First-principles data

Compound  Symmetry  Case  measured  Method  Result
ZnSiSe3  Cm  -  -  HSE06  calculated energy gap 1.36 eV
LiHf₃N₄  I-43m, no. 217  -  -  r2SCAN  G-modulus 154 GPa; E 371 GPa
HfSnO₄  P-42₁m, no. 113  temperature: 300  -  r2SCAN  r2SCAN BTE lattice thermal conductivity along c at room temperature 25.54 W/m·K
Nb5In2Si  I4/mcm  -  -  r2SCAN  crystal density 8.26 g/cm³; formation energy ΔE_cp relative to the most competing phases 34 meV per atom; E_coh 5.46 eV atom⁻¹; DOS at the Fermi level 0.68 per eV per atom
wurtzite CdS  -  -  thermal conductivity = 14 W/(m K) (greenockite, in the basal plane), thermal conductivity = 20 W/(m K) (along c, 300 K)  r2SCAN+rVV10  a-axis lattice thermal conductivity at room temperature (r2SCAN, phonon BTE) 10.42 W/m·K; b-axis κ_l at room temperature obtained by solving the BTE with the r²SCAN functional 10.42 W/m·K; r2SCAN BTE lattice thermal conductivity along c at room temperature 11.28 W/m·K; phonon mean-free-path at a normalised accumulated thermal conductivity of 0.5 at room temperature (Peierls–Boltzmann equation, r²SCAN) 89.6 nm; Tr(κ_L)/3 of the isotopically pure material at room temperature (BTE, r2SCAN functional) 11.14 W/m·K; four-phonon (4ph) share of scattering among the phonons responsible for heat transport at room temperature from the Peierls–Boltzmann equation in r2SCAN 38.0 %
AgNbO₃  C2/m, no. 12  -  -  an optimally tuned hybrid (PBE-based)  optimally tuned short-range exact-exchange fraction 39.5 %; mean-square spread of the Wannier orbital chosen for optimal tuning 0.83 Å²
MgIn₂SiP₄  I-4, no. 82  -  -  r2SCAN+rVV10  crystal density 3.67 g/cm³; formation energy ΔE_cp relative to the most competing phases 19 meV per atom; E_coh 3.68 eV atom⁻¹
ζ-V2O5  C2/m  temperature: 300  V2O5 (Pmmn): thermal conductivity = 4.4 W/(m K) (298 K)  HSE06  lattice thermal conductivity along the most conductive direction at room temperature from the Boltzmann transport equation with HSE06 6.38 W/m·K; average isotopically pure lattice thermal conductivity at room temperature (BTE, HSE06) 4.01 W/m·K; Γ_4ph/Γ_total of heat-carrying modes (300 K, BTE, HSE06) 15.1 %; MFP below which phonons contribute 50% of κ_lat at room temperature (HSE06, BTE) 23.1 nm; HSE06 lattice thermal conductivity in the a direction at room temperature from the phonon BTE 2.47 W/m·K; phononic thermal conductivity κ_ph parallel to the crystallographic b axis at room temperature from the BTE at the HSE06 level 6.38 W/m·K
NaTa₃Ir₃CuSnGeSb₂  R3m, no. 160  -  -  HSE06  calculated minimum direct energy gap 1.07 eV
Ra₈Hg₄Sn₃Bi  Pm-3m, no. 221  -  -  r2SCAN  logarithmic moment ω_log of the Eliashberg spectral function at the r2SCAN level 5.3 meV; twice the first moment of the Eliashberg function α²F(ω) 11 meV²
HgHfV₂O₈  P-1, no. 2  -  -  r2SCAN+U  calculated energy gap 2.21 eV
delafossite CuGaO₂  R-3m, no. 166  temperature: 300, mass of: Ga, mass: 27.0  -  Boltzmann equation in r2SCAN+U, with Ga's mass set to 27  relative coherence contribution to the lattice thermal conductivity at room temperature (BTE, r2SCAN+U, mass of one element modified) 0.64 %; proportion of heat-carrying phonon scattering caused by 4-phonon interactions at room temperature (Peierls-Boltzmann equation, r2SCAN with a Hubbard U correction, one element assigned a different mass) 13.3 %; Λ_50 at room temperature (phonon BTE, r2SCAN+U, mass of one element changed) 42.8 nm; lattice thermal conductivity along the a axis at room temperature from the Boltzmann transport equation using r²SCAN+U, with the mass of one element altered 31.47 W/m·K; lattice thermal conductivity along the b axis at room temperature (BTE, r2SCAN+U) with the atomic mass of one element modified 31.47 W/m·K; phonon thermal conductivity in the c direction at room temperature from the BTE with r2SCAN+U force constants and an artificial mass for one element 45.41 W/m·K